baddeleyite-type hafnium(IV) oxide, B in an interstitial position (Bᵢ), total spin moment of 1 μB in the +2 charge state and 0 μB in the +1 charge state, with a metastable structure in the +2 charge state
functional: r2SCAN
remark: one charge is never the lowest (negative U); the host also self-traps holes; such values missed their lab check
emission FWHM at 0 K for hole capture in charge state +1: 0.57 eV